Computed values

(101) surface of α-cristobalite SiO2 with 4.9 Q³ silanols/nm², band of the Si-O stretch of OH bonded to Hf and Si (one mode per cell) at the reacting site before the step O-HfCl3* + HCOOH → O-HfCl2(O2CH)* + HCl (earlier: HfCl4 binds at O-H and loses Cl as HCl), lateral cell size 1.6 nm²
functional: r2SCAN+rVV10
remark: such values missed their lab check in r2SCAN+rVV10; less sure, as it couples to atoms that were held
harmonic vibrational wavenumber ν̃: 829 1/cm
harmonic wavenumber ν̃ of the deuterated analogue (D instead of H): 809 1/cm